Simulation summary

When Cu2ZnSiO4 (C2/m, #12) is calculated with r2SCAN, the a-axis lattice constant is 11.36 Å, the unit cell dimension b is 2.815 Å, the cell length c is 5.222 Å, the density ρ is 5.713 g/cm^3, the average nearest-neighbor distance is 1.837 Å and the β (conventional cell) is 98.06 deg.

We ran r2SCAN on BaIn2TeSe3 (C2, #5) (biaxial ε_∥ = -3%, (100) plane) and found that its a-axis lattice constant is 6.916 Å, its unit cell dimension b is 11.38 Å, its cell length c is 6.443 Å, its density ρ is 5.380 g/cm^3, its average nearest-neighbor distance is 2.740 Å and its minimum first-shell distance around Ba is 3.324 Å.

We ran r2SCAN on CaBiS2Br (C2/m, #12) (biaxial ε_∥ = +2%, (010) plane) and found that its a-axis lattice constant is 13.70 Å, its unit cell dimension b is 4.027 Å, its cell length c is 10.33 Å, its density ρ is 4.583 g/cm^3, its average nearest-neighbor distance is 2.718 Å and its minimum first-shell distance around Br is 2.866 Å.

We ran r2SCAN on KTiF2Cl2 (P4/mmm, #123) and found that its a-axis lattice constant is 3.911 Å, its cell length c is 8.257 Å, its density ρ is 2.575 g/cm^3, its average nearest-neighbor distance is 2.331 Å and its mean nearest-neighbour distance of Cl is 2.438 Å.